orthorhombic Ru6Ta5MoNi4 intermetallic (Fmm2) by HSE06 (remark: doubtful: it includes the strain energy of another functional's geometry) → formation energy -0.02 eV/atom
monoclinic sodium magnesium iridium oxide (Na2MgIrO4) (P2/m) by r²SCAN → formation energy -1.77 eV/atom
In4PbGe3Te4 (Pm) by LDA (remark: doubtful: it includes the strain energy of another functional's geometry) → formation energy -0.13 eV/atom
rhombohedral scandium tin oxide (ScSnO2) (R-3m) by MACE-MPA-0 (machine-learned potential) → formation energy -2.57 eV/atom
orthorhombic WRb2ClI2Br3 (Fmm2) by PBEsol → formation energy -1.10 eV/atom
cubic rubidium magnesium cadmium fluoride (Rb2MgCdF6) (Fm-3m) by r²SCAN → formation energy -3.14 eV/atom
wurtz-stannite CdAg2GeS4 by LDA → formation energy -0.40 eV/atom
rhombohedral Ca2Ir3Rh intermetallic (R-3m) by PBEsol → formation energy -0.40 eV/atom